Simulation summary

Zr2NiGe (P21/m); DFT (r2SCAN); wavenumber of the lowest-lying optical phonon at the Brillouin zone centre (negative if imaginary) 93.48 1/cm
NiP (nickel monophosphide) (Cmcm); DFT (PBEsol); wavenumber of the lowest-lying optical phonon at the Brillouin zone centre (negative if imaginary) 77.62 1/cm
ZnCd2Te3 (P3m1); DFT (PBEsol); wavenumber of the lowest-lying optical phonon at the Brillouin zone centre (negative if imaginary) 19.91 1/cm
Cd4SSe3 (Pm), +0.8% biaxial strain in the (001) plane; hybrid DFT (HSE06); wavenumber of the lowest-lying optical phonon at the Brillouin zone centre (negative if imaginary) 38.53 1/cm
CoCuSn8 (C222), on the lattice of CuPtSn8; SevenNet-l3i5 (machine-learned potential); wavenumber of the lowest-lying optical phonon at the Brillouin zone centre (negative if imaginary) 32.08 1/cm
monoclinic CaGe2O5; DFT (r2SCAN); wavenumber of the lowest-lying optical phonon at the Brillouin zone centre (negative if imaginary) 82.07 1/cm
Ti3GaC (Cmcm); MACE-MPA-0 (machine-learned potential); wavenumber of the lowest-lying optical phonon at the Brillouin zone centre (negative if imaginary) 116.1 1/cm
CdSb2PbO6 (R3); DFT (PBEsol); wavenumber of the lowest-lying optical phonon at the Brillouin zone centre (negative if imaginary) 71.05 1/cm; ⟨ε∞⟩ 5.942; directionally averaged long-wavelength refractive index 2.438
LiTlCl2 (Cmcm), +3% biaxial strain in the (010) plane; DFT (r2SCAN); wavenumber of the lowest-lying optical phonon at the Brillouin zone centre (negative if imaginary) -25.92 1/cm; ⟨ε∞⟩ 3.347; directionally averaged long-wavelength refractive index 1.829
YAgS2 (P-42_1m); PET-MAD-S 1.6 (machine-learned potential); wavenumber of the lowest-lying optical phonon at the Brillouin zone centre (negative if imaginary) 36.24 1/cm; average κL at room temperature 2.176 W m-1 K-1; κL (⊥ c, 300 K) 2.084 W m-1 K-1; lattice thermal conductivity κL along c at room temperature 2.359 W m-1 K-1; directionally averaged lattice thermal conductivity at room temperature without isotope scattering 2.182 W m-1 K-1
AuCuGa2O4 (P-6m2), on the lattice of AgCuGa2O4; DFT (r2SCAN); wavenumber of the lowest-lying optical phonon at the Brillouin zone centre (negative if imaginary) 51.34 1/cm
WPd3 (I4/mmm); DFT (PBEsol); wavenumber of the lowest-lying optical phonon at the Brillouin zone centre (negative if imaginary) 123.4 1/cm
Zn3Al5 (Cmmm); hybrid DFT (HSE06); wavenumber of the lowest-lying optical phonon at the Brillouin zone centre (negative if imaginary) 89.81 1/cm
MoNb2Ru3 (P4/mmm); DFT (PBEsol); wavenumber of the lowest-lying optical phonon at the Brillouin zone centre (negative if imaginary) 59.75 1/cm
VZn3 (Cmcm); DFT (PBEsol); wavenumber of the lowest-lying optical phonon at the Brillouin zone centre (negative if imaginary) 42.05 1/cm
Pt3Ni2In (P4/mmm); DFT (r2SCAN) (remark: doubtful: the result may have an error that comes from the set-up or the analysis); wavenumber of the lowest-lying optical phonon at the Brillouin zone centre (negative if imaginary) -69.49 1/cm